Calculated properties

Crystal  Space group  Functional  Remark  Energy of formation [eV per atom]
TaMoNiAl  F-43m  SOGGA11  -  -0.2
CaAgF4  I4/mcm  PET-MAD-S 1.6 (machine-learned potential)  -  -2.8
Zr3Mn3Co3Si2Ge  Imm2  optB88-vdW  doubtful: it includes the strain energy of another functional's geometry  -0.4
ordered Si2.5GeSn0.5C  R3m  r²SCAN+SOC  -  0.5
TaWS3Se  P3m1  revTPSS  doubtful: it includes the strain energy of another functional's geometry  -0.9
IrRhCdGa  F-43m  OFR2  -  -0.2
SrPt3O6  Cmmm  PBEsol  -  -1.1
Be5Zr  P6/mmm  MS2  -  -0.2
Ba4Co2Ag2CN  I4/mmm  TM  -  -0.1
VNb5N6  R32  r2SCAN  -  -1.3
Pb5CdS6  C2/m  HSE06  -  -0.6
ordered In0.8Ga0.2N  R-3m  PBEsol  -  0.1